Computed values

With r2SCAN, we obtain for SrFe2As2 in I4/mmm an electronic density of states at the Fermi level N(EF) of 0.083 per eV per atom.
Calculations on Hf2PdSi2 in P4/mbm with r2SCAN yield an electronic density of states at the Fermi level N(EF) of 0.35 per eV per atom.
Calculations on Mg8Pt2Si in Immm with r2SCAN yield an electronic density of states at the Fermi level N(EF) of 0.35 per eV per atom.
Calculations on Y7Rh2Pd2 in Imm2 with r2SCAN yield an electronic density of states at the Fermi level N(EF) of 0.79 per eV per atom.
With r2SCAN+rVV10, we obtain for TlCrGeTe3 in P21/m an electronic density of states at the Fermi level N(EF) of 0.050 per eV per atom.
With r2SCAN, we obtain for Zn2GeAs3 in Cc an electronic density of states at the Fermi level N(EF) of 0.36 per eV per atom.
Calculations on Zr3NiCuAuAl3 in P-6 with r2SCAN yield an electronic density of states at the Fermi level N(EF) of 0.39 per eV per atom.
With r2SCAN, we obtain for YMgAu4Ga2 in R-3m an electronic density of states at the Fermi level N(EF) of 0.33 per eV per atom.
Calculations on 1212-type TlSr2CaCu2O7 with r2SCAN yield an electronic density of states at the Fermi level N(EF) of 0.15 per eV per atom.
With r2SCAN, we obtain for Cr3Rh3Ir2 in Immm an electronic density of states at the Fermi level N(EF) of 0.81 per eV per atom.
With r2SCAN, we obtain for NdPtSi in I41md an electronic density of states at the Fermi level N(EF) of 0.66 per eV per atom.
Calculations on Ba2NiPdZn6 in Fm-3m with r2SCAN yield an electronic density of states at the Fermi level N(EF) of 0.33 per eV per atom.
With r2SCAN, we obtain for Pd5Pt in Cmmm an electronic density of states at the Fermi level N(EF) of 1.44 per eV per atom.
Calculations on YTi2Ga2 in I4/mmm with r2SCAN yield an electronic density of states at the Fermi level N(EF) of 0.76 per eV per atom.
Calculations on LaIn2Ge in P4/mmm with r2SCAN yield an electronic density of states at the Fermi level N(EF) of 0.43 per eV per atom.
Calculations on La6MgTe8 in Fm-3m with r2SCAN+rVV10 yield an electronic density of states at the Fermi level N(EF) of 0.34 per eV per atom.
With r2SCAN, we obtain for Sc3Ni8Al in R3m an electronic density of states at the Fermi level N(EF) of 0.81 per eV per atom.
Calculations on ScZr2Cu in P4mm with r2SCAN yield an electronic density of states at the Fermi level N(EF) of 0.77 per eV per atom.
Calculations on Ta4SiC2P in P-6m2 with r2SCAN yield an electronic density of states at the Fermi level N(EF) of 0.25 per eV per atom.
With r2SCAN+rVV10, we obtain for Co2MnSe6 in C2/m an electronic density of states at the Fermi level N(EF) of 0.38 per eV per atom.
Calculations on Zr5Te6 in P-3m1 with r2SCAN+rVV10 yield an electronic density of states at the Fermi level N(EF) of 0.48 per eV per atom.
Calculations on Ba3Ag4Au2 in C2/m with r2SCAN yield an electronic density of states at the Fermi level N(EF) of 0.33 per eV per atom.
With r2SCAN, we obtain for Ti8Ni3Ag in P4/mmm an electronic density of states at the Fermi level N(EF) of 0.62 per eV per atom.
Calculations on Y4InSi in P21/m with r2SCAN yield an electronic density of states at the Fermi level N(EF) of 0.60 per eV per atom.